Simulation summary

Formula	Space group	Case	Theory	Remark	Largest atomic spin magnetic moment [Bohr magnetons]
BaCoS2O8	R-3	-	r2SCAN+rVV10	-	2.686
trigonal Ba$_3$NiGe$_2$O$_8$	P$\bar{3}$m1	Al$_\text{Ge}$, 1 of 4 replaced	GGA-PBEsol	-	1.813
Mg4MnSTe4	I-4	(100) surface, 9.8 Å film	GGA-PBEsol	-	4.188
orthorhombic Fe$_2$GeO$_5$	Cmcm	(001) surface, d$_{slab}$ = 9.4 Å	HSE12	-	4.158
dicalcium manganate	-	film with its surfaces parallel to the (010) planes, ≈14-Å-thick layer with the outermost Ca substituted by Mg, indices in the ordered crystal's lattice basis	r²SCAN	-	2.739
hexagonal MgMn$_5$Se$_6$	P$\bar{6}$2m	-	HSE06	-	4.551
monoclinic HfSn$_3$S$_5$Se$_3$	Pm	Bi$_\text{Sn}$ (site 2 of 3), 1 of 9 replaced	DD-PBE0	-	0.131
monoclinic MgV$_2$O$_2$F$_6$	C2	-	SOGGA	-	1.042
trigonal FeAlF$_6$	P$\bar{3}$1c	neutral Fe$_\text{Al}$, 48-atom simulation cell	GGA-PBEsol	-	4.075
Mn3Sn2S2	R-3m	-	TM	-	1.747
Mn2Ga2Si	P-3m1	(0001) surface, 5.0 Å film	GGA-PBEsol	-	2.231
RbCrSe2	R3m	(11-20) surface, 5.7 Å film	HSE06	doubtful: the cell's symmetry or starting geometry may have kept it from a lower structure	3.329
spinel Lu$_2$MnSe$_4$	-	-	GGA-PBEsol	-	4.253
monoclinic Sc$_4$Al$_3$N$_7$	Cm	neutral V$_\text{Al}$ (site 1 of 3), 42-atom simulation cell	GGA-PBEsol	-	0.126
orthorhombic CsGdZnTe$_3$	Cmcm	-	r²SCAN	-	7.045
cubic Sr$_2$LaFeO$_6$	Fm$\bar{3}$m	-	B1WC	not the ground state	2.695